First-principles data

Formula; Space group; System; Method; Remark; Result
gaseous i-Si4H10; -; name: isotetrasilane; ωB97X-D3(BJ); -; "central-atom Hirshfeld charge q(Si) 0.04 e; Hirshfeld (stockholder) charge of the terminal H directly attached to the central Si -0.06 e; Hirshfeld charge on each silyl ligand 0.00 e"
SiMe3(OMe) adsorbed on bare C54-TiSi2(001); -; molecularly adsorbed at 0.64 per nm²; rev-vdW-DF2; "not checked against measurements; the thin slab distorts; the surface is metastable, as it has a lower form; at best metastable, as a reacted form is lower in r2SCAN+rVV10; a bond of the surface opens"; adsorption energy (negative if bound) -1.11 eV
atomic I adsorbed on N-terminated ε-TaN(10-11); -; -; r2SCAN+rVV10//rev-vdW-DF2; the same calculation in rev-vdW-DF2 missed its lab check on binding energies; "harmonic Gibbs free energy of adsorption at 10 Pa and 200 °C -2.99 eV; harmonic Gibbs free energy of adsorption at 10 Pa and 300 °C -2.79 eV; harmonic Gibbs free energy of adsorption at 10 Pa and 400 °C -2.58 eV"
F deposited randomly on bcc Mo(100) to an areal density of 8.2 atoms nm⁻² and annealed; -; 2 structures sampled and averaged, surface repeat unit of 159 Å²; r2SCAN + Boltzmann transport; "this method missed its lab check; the bare face reconstructs in this cell"; "diffuse scattering fraction 1 - p (0 for specular scattering) 0.760; thickness-normalised excess resistivity Δρ·d for one surface of a thick film 9.72 μΩ cm nm"
Sn_Ga with an additional F near the a-SiO2/a-InGaZnO4 interface, model 2; -; in the amorphous InGaZnO4, 2.5 Å away from interface 1; HISS; "one site in one model; one charge is only metastable; the glass itself may hold the carrier; includes a wider rearrangement of the stack; its depth differs with its charge; the same calculation in HSE06 missed its lab check"; trap energy ET − EV for the +2/+1 transition, with respect to the a-InGaZnO4 valence band 3.60 eV
Ca-substituted polar orthorhombic ZrO2 with Ca on 3.12% of cation sites, having compensating vacancies on 1.56% and uncompensated vacancies on 1.56% of its O sites; -; stress-free, single Zr31CaO62 special quasirandom structure, collective polarization reversal through the nonpolar tetragonal intermediate; HSE06 on r2SCAN+rVV10 geometries; not checked against measurements; ferroelectric switching energy barrier 36.2 meV per formula unit
TaC; Fm-3m; diffusion of interstitial fluorine, at rest F takes a site of C and pushes that atom out, under 1 bar of F2, as if the solution stayed dilute and no compound formed; PBEsol + harmonic transition-state theory on rescaled r2SCAN geometries and vibrations; "not checked against measurements; one saddle of the network is mostly a move of host atoms, with an assumed prefactor"; "common logarithm of the permeability coefficient in atoms per metre per second at 100 °C -39.2; common logarithm of the permeability coefficient in atoms per metre per second at 400 °C -13.8; common logarithm of the permeability coefficient in atoms per metre per second at 800 °C -2.0"
CuAl; C2/m; substitutional magnesium impurity at the aluminum site, Al site, Wyckoff position 4i, nearest neighbor Cu at 2.50 Å, β = 125°; RPBE + defect scattering theory; not checked against measurements; Δρ0,avg/c in the dilute limit 1.45 μΩ cm per at.%
formation of surface-bound methylcyclopentadienyl and SiCl3 from adsorbed cyclo[C(CH3)(SiCl3)CHCHCHCH] on the Si termination of PtSi(011) (lattice constants b < a < c); -; -; r2SCAN+rVV10//rev-vdW-DF2; "the same calculation in rev-vdW-DF2 missed its lab check; further bonds break past the saddle"; "ETS − EIS, with the adsorbed reactant as initial state 2.31 eV; ETS relative to the gas-phase reactant 0.10 eV"
single Co adatom on the Cu(100) surface whose outermost layer is one-quarter Ni; -; -; r2SCAN+rVV10; "not checked against measurements; the added element's arrangement is assumed"; "adatom migration barrier for hopping in the most favourable direction 0.828 eV; Ea for exchange with a surface atom 0.937 eV"
Pca2₁ HfO2 with 12.5% La on cation sites and 6.25% F on anion sites; -; stress-free, single Hf28La4O60F4 special quasirandom structure, collective polarization reversal through the nonpolar tetragonal intermediate; DFT-r2SCAN; "not checked against measurements; the tetragonal structure is distorted"; "ferroelectric switching energy barrier 63.7 meV per formula unit; total energy change on polarization reversal with the dopant configuration frozen 38.5 meV per formula unit; half the switched polarization along c 41.1 μC/cm²"
monoclinic (P21/c) Hf0.5Zr0.5O2 with Al on 6.25% of the cation sites and W on 3.12% of the cation sites; -; stress-free, one quasi-random Zr15Hf14Al2WO64 cell; r2SCAN+rVV10; -; "β 98.9 deg; average volume per cation 34.30 Å^3"
the reaction CCC(C)O* → CCCC* + O* on Ru(10-11); -; -; r2SCAN+rVV10//rev-vdW-DF2; the same calculation in rev-vdW-DF2 missed its lab check; ETS − EIS, with the adsorbed reactant as initial state 1.21 eV
In2O3 (Ia-3) with Al on 6.25% of the In sites (1.9×10²¹ cm⁻³); -; periodic array of neutral dopants, site beside 6 O, at the undoped r2SCAN lattice, site symmetry -3; DFT-r2SCAN; "not checked against measurements; another form is close in energy, and other methods may prefer it"; "⟨dNN⟩ around Al 1.988 Å; Al displacement from the substitutional site 0.00 Å; mean NN distance dNN of the replaced atom (undoped host) 2.183 Å; mean lattice strain Δa/a on cell relaxation -0.763 %; linear lattice dilation per unit dopant density -4.00 Å^3; calculated change in Eg due only to the lattice strain from the dopants 0.130 eV"
F in place of one Si atom 2.3 Å below the Mo/Si-terminated tetragonal MoSi2(110) surface; -; -; rev-vdW-DF2; this method missed its lab check on pure metals; "formation energy of substitutional F on the Si site relative to HF(g) − 1/2 H2(g) and Si(s) 3.30 eV; solute segregation energy (zero at the corresponding site 4.5 Å deep, negative where this site is more stable) 0.01 eV"
gaseous cyclohexene; -; "C atom (bonded to 2 H and 2 C; C-C 1.50 to 1.53 Å; one of 2 alike), free molecule"; HSE06 ΔSCF on r2SCAN+rVV10 geometries; -; "carbon 1s ionisation energy referred to the vacuum level and calibrated against one measured line 290.53 eV; shift in C 1s core ionisation energy relative to carbon attached to 4 H in CH4 gas -0.31 eV"